Calculated properties

HSE06-D3(BJ)//r2SCAN+rVV10 with a CCSD(T) cluster correction predicts that the reaction GeH3SiH3(g) + H* → GeH3* + SiH4(g) (exchange with a surface group; the molecule's Ge atom gives one of its own H atoms to the leaving group, and takes the surface's) at a surface Si atom on H-covered Si(110) (1.25 nm² cell) (remark: not checked against measurements; the saddle covers only part of the step) has an activation barrier (from the adsorbed state) of 1.58 eV, a transition-state energy (relative to the separated reactants) of 1.27 eV, a reverse barrier (from the adsorbed products) of 1.80 eV and an overall barrier (largest rise from any state to a later one, desorption included) of 1.58 eV.